crystal  space group  case  observed  theory  result
antiperovskite La₃InO  -  -  -  r²SCAN+rVV10  crystal density 7.01 g/cc; decomposition energy ΔEd (compound minus competing phases) -75 meV/atom; E_coh per atom 5.26 eV atom⁻¹; total DOS at the Fermi energy 0.52 per eV per atom
tetragonal ZrIn₃  I4/mmm  -  -  r²SCAN+rVV10  crystal density 8.20 g/cc; decomposition energy ΔEd (compound minus competing phases) -28 meV/atom; E_coh per atom 3.84 eV atom⁻¹; total DOS at the Fermi energy 0.32 per eV per atom
rhombohedral Sr₂AgO₂Br  R3̄m  -  -  r²SCAN+rVV10  crystal density 4.79 g/cc; decomposition energy ΔEd (compound minus competing phases) 20 meV/atom; E_coh per atom 4.57 eV atom⁻¹
monoclinic Ga₂O₃  -  -  density = 5.88 g/cm³ (β, X-ray density), cohesive energy = 4.94 eV per atom (heats of formation)  r2SCAN  crystal density 5.93 g/cc; decomposition energy ΔEd (compound minus competing phases) -343 meV/atom; E_coh per atom 4.93 eV atom⁻¹
cubic Ti₃SnC  Pm3̄m  no spin  -  r²SCAN+rVV10  crystal density 6.06 g/cc; E_coh per atom 5.86 eV atom⁻¹; total DOS at the Fermi energy 0.863 per eV per atom
Ga32As31N  P-43m  no spin  -  r2SCAN  crystal density 5.31 g/cc; E_coh per atom 3.32 eV atom⁻¹
tetragonal CeMg₂Ge₂  P4/mmm  -  -  r2SCAN  crystal density 5.09 g/cc; decomposition energy ΔEd (compound minus competing phases) 30 meV/atom; E_coh per atom 3.60 eV atom⁻¹; total DOS at the Fermi energy 0.55 per eV per atom
cubic Zn₁₆S₁₅F  I4̄3m  -  -  r2SCAN  crystal density 4.14 g/cc; decomposition energy ΔEd (compound minus competing phases) 73 meV/atom; E_coh per atom 3.12 eV atom⁻¹; total DOS at the Fermi energy 0.20 per eV per atom
Na7Lu8AuS16  C2  -  -  HSE06  crystal density 5.29 g/cc; decomposition energy ΔEd (compound minus competing phases) 20 meV/atom
SrIr2Si2  I4/mmm  -  -  r²SCAN+rVV10  crystal density 9.97 g/cc; decomposition energy ΔEd (compound minus competing phases) -127 meV/atom; E_coh per atom 6.30 eV atom⁻¹; total DOS at the Fermi energy 0.24 per eV per atom
rhombohedral Ba₂AgO₂Br  R3̄m  -  -  r²SCAN+rVV10  crystal density 5.14 g/cc; decomposition energy ΔEd (compound minus competing phases) 27 meV/atom; E_coh per atom 4.64 eV atom⁻¹
monoclinic Na₇Lu₈PdS₁₆  C2/m  -  -  HSE06  crystal density 5.24 g/cc; decomposition energy ΔEd (compound minus competing phases) 34 meV/atom
trigonal YAlCl  P3̄m1  -  -  r²SCAN+rVV10  crystal density 3.36 g/cc; decomposition energy ΔEd (compound minus competing phases) 100 meV/atom; E_coh per atom 4.55 eV atom⁻¹; total DOS at the Fermi energy 0.30 per eV per atom